When Mg₃N₈Si₄Zn (P1) is calculated with optB88-vdW, the effective mass of electrons is 0.35 mₑ.

We ran PBEsol on ordered Ga₀.₅Al₀.₅P (P3m1) (on the lattice of GaAlAs2) and found that its B0 is 49 GPa.